{"compound": "tetragonal TiRuO4 (titanium ruthenium oxide)", "space_group": "P-421m", "method": "LDA", "calculated electronic band gap [eV]": 0.00}
{"compound": "orthorhombic TiIrSi2 (titanium iridium silicide)", "space_group": "Pmc21", "system": "(010) surface plane, slab thickness = 13.9 Å", "method": "optB88-vdW", "calculated electronic band gap [eV]": 0.00}